Simulation summary

Within r2SCAN+U, AmV(PO4)2 (C2/m) is found to have an electrons per atom (filled shells, P 3p) of 1.0, a band centre from the valence band top (filled shells, P 3p) of -6.73 eV, an electrons per atom (filled shells, O 2p) of 5.0 and a band centre from the valence band top (filled shells, O 2p) of -4.47 eV.
Within r2SCAN, NaYCdF6 (P3) is found to have an electrons per atom (filled shells, Y 4d) of 0.9, a band centre from the valence band top (filled shells, Y 4d) of -2.18 eV, an electrons per atom (filled shells, Cd 4d) of 10, a band centre from the valence band top (filled shells, Cd 4d) of -4.37 eV, an electrons per atom (filled shells, F 2p) of 5.7 and a band centre from the valence band top (filled shells, F 2p) of -1.34 eV.
Within r2SCAN, GePN3 (P2_1) is found to have an electrons per atom (filled shells, N 2p) of 4.4 and a band centre from the valence band top (filled shells, N 2p) of -3.65 eV.
the titanium aluminum telluride Ti5AlTe2 (I4/mcm) was studied in r2SCAN, where its electrons per atom (filled shells, Ti 3d) equals 3.1, its band centre from the Fermi level (filled shells, Ti 3d) equals -1.49 eV, its electrons per atom (filled shells, Al 3p) equals 2.6, its band centre from the Fermi level (filled shells, Al 3p) equals -2.71 eV, its electrons per atom (filled shells, Te 5s) equals 1.6 and its band centre from the Fermi level (filled shells, Te 5s) equals -13.26 eV.